Computed values

We ran DFT (PBEsol) on HfTiGe2Si2 (F222, no. 22) (-2% uniaxial strain along [100]) (remark: doubtful) and found that its E_strained − E_unstrained is 5.065 meV/atom.
We ran r2SCAN meta-GGA on Ga3SbS4 (I4/mmm) (-4.5% biaxial strain in the (001) plane) and found that its E_strained − E_unstrained is 39.52 meV/atom and its average in-plane normal stress (+ tensile, − compressive) is -6.274 GPa.
We ran DFT (PBEsol) on Ti3C2Ge MAX phase (+1.6% biaxial strain in the (0001) plane) and found that its E_strained − E_unstrained is 6.696 meV/atom and its average in-plane normal stress (+ tensile, − compressive) is 6.368 GPa.
When Ga3AlSb3As (Amm2) (+2.4% biaxial strain in the (001) plane, other dimensions held) is calculated with DFT-LDA, the E_strained − E_unstrained is 11.97 meV/atom and the average in-plane normal stress (+ tensile, − compressive) is 2.800 GPa.